At the TASK level, Cu2InAlSe4 (space group Aem2, No. 39) shows a calculated minimum direct band gap of 0.360 eV. According to r2SCAN+rVV10, C10H22MnN4O16P4 (space group P-1) has a maximum spin magnetic moment on a single atom of 4.397 Bohr magnetons. At the hybrid DFT (HSE06) level, Mn3B7O13Br (space group F-43c, No. 219) (120° spin configuration) shows a net magnetization of 0.00 μ_B/atom. At the PET-MAD-S 1.6 (machine-learned potential) level, CsBiTe2 (space group R3m, No. 160) shows a min. optical phonon freq. at Γ (imag. as negative) of 40.57 1/cm. At the rVV10 level, C10H2I2O2S2 (space group P21/c, No. 14) (under 3 GPa) shows a directionally averaged hole effective mass (harmonic mean) of 1.526 m_e. According to GW (G₀W₀@HSE06), SiH4 (monosilane) (space group C2/c, No. 15) (under 2 GPa) has a calculated bandgap of 8.23 eV. At the DFT (PBEsol) level, L12 Mn3Ge (space group Pm-3m) (+0.8% biaxial strain in the (111) plane) shows a volume per atom of 11.7 Å³/atom. According to vdW-DF2, Sr2YFeO6 (space group Fm-3m, No. 225) has a Poisson's ratio (Voigt–Reuss–Hill average) of 0.327, a polycrystalline longitudinal elastic wave velocity v_l of 6.324 km/s, a polycrystalline shear wave velocity of 3.207 km/s and a θ_D from elastic constants of 444.9 K. At the hybrid DFT (HSE06) level, BeCd6Se5Te2 (space group R3m) shows a volume per atom of 28.9 Å³/atom. According to DFT (r2SCAN), Hf3Pb (space group Pm-3n) has a volume per atom of 22.1 Å³/atom. According to hybrid DFT (HSE06), CsCl-type PdAl (+0.8% biaxial strain parallel to (001)) (remark: doubtful: the k-mesh, or the interpolation on it, may be too coarse) has an E(ε) − E(0) of 1.306 meV/atom and an average in-plane stress (tensile positive) of 1.721 GPa. At the DFT (PBEsol) level, CoPtGeSi3 (space group R3m, No. 160) shows an enthalpy of formation of -0.48 eV/atom. According to PET-OMat-S (machine-learned potential), Pb4HgSe2Te3 (space group I4mm, No. 107) (remark: without LO-TO splitting) has a highest phonon wavenumber at q = 0 (without LO–TO splitting) of 126 1/cm. At the DFT-LDA level, ZrIrAs (space group P-43m, No. 215) (remark: doubtful: it includes the strain energy of another functional's geometry) shows a ΔE relative to the F-43m configuration of 402.3 meV/atom. According to MACE-MPA-0 (machine-learned potential), Ag7Cu (space group Fm-3m, No. 225) (remark: without LO-TO splitting) has a highest phonon wavenumber at q = 0 (without LO–TO splitting) of 165 1/cm. According to SevenNet-0 (machine-learned potential), ZnY2SnN4 (space group I-42m) (remark: without LO-TO splitting) has a highest phonon wavenumber at q = 0 (without LO–TO splitting) of 560 1/cm.